gas-phase dissociative ionization e⁻ + SnMe3(vinyl) → SnMe3⁺ + C2H3 + 2 e⁻; PBE0-D3(BJ)//ωB97X-D3(BJ) (remark: not checked against measurements); thermochemical threshold energy at 0 K: 9.49 eV
gas-phase ion-pair formation e⁻ + AlHEt2 → AlEt2⁺ + H⁻ + e⁻; CCSD(T)//ωB97X-D3(BJ) (remark: not checked against measurements); thermochemical threshold energy at 0 K: 8.96 eV
gas-phase dissociative electron attachment e⁻ + MoCp2Cl → MoCp2⁻ + Cl; r2SCAN-D4//ωB97X-D3(BJ) (remark: not checked against measurements); thermochemical threshold energy at 0 K: 3.06 eV
electron-induced dipolar dissociation of gaseous GaO(OH) into O⁻ and Ga(OH)⁺; PBE0-D3(BJ)//ωB97X-D3(BJ) (remark: not checked against measurements); thermochemical threshold energy at 0 K: 11.22 eV
dissociative (e,2e) ionization of gas-phase Ir(SiH3) to Ir⁺ and neutral SiH3; B2GP-PLYP-D3(BJ)//ωB97X-D3(BJ) (remark: not checked against measurements; a ground state's spin is unsure); thermochemical threshold energy at 0 K: 11.94 eV
gas-phase dissociative ionization e⁻ + Rh(EtCp)(cod) → Rh(cod)⁺ + EtCp + 2 e⁻, cod: 1,5-cyclooctadiene; B2GP-PLYP-D3(BJ)//ωB97X-D3(BJ) (remark: not checked against measurements); thermochemical threshold energy at 0 K: 10.30 eV
dissociative (e,2e) ionization of gas-phase La(NH2) to La⁺ and neutral NH2; CCSD(T)//ωB97X-D3(BJ) (remark: not checked against measurements; an atom's spin-orbit lowering may be too small); thermochemical threshold energy at 0 K: 9.75 eV
gas-phase dissociative ionization e⁻ + Ru(cod)(CO)3 → Ru(cod)(CO)2 + CO⁺ + 2 e⁻, cod: 1,5-cyclooctadiene; r2SCAN-D4//ωB97X-D3(BJ) (remark: not checked against measurements); thermochemical threshold energy at 0 K: 15.37 eV
electron-induced dipolar dissociation of gaseous SbF2Br into Br⁻ and SbF2⁺; r2SCAN-D4//ωB97X-D3(BJ) (remark: not checked against measurements); thermochemical threshold energy at 0 K: 8.49 eV
gas-phase ion-pair formation e⁻ + SH(NEtMe) → S(NEtMe)⁺ + H⁻ + e⁻; PBE0-D3(BJ)//ωB97X-D3(BJ) (remark: not checked against measurements); thermochemical threshold energy at 0 K: 9.86 eV
loss of O⁻ from GeOF on gas-phase electron attachment to leave neutral GeF; B2GP-PLYP-D3(BJ)//ωB97X-D3(BJ) (remark: not checked against measurements); thermochemical threshold energy at 0 K: 2.45 eV
the gas-phase dissociative ionization e⁻ + InMe2(iBu) → InMe2⁺ + iBu + 2 e⁻; r2SCAN-D4//ωB97X-D3(BJ) (remark: not checked against measurements); thermochemical threshold energy at 0 K: 8.18 eV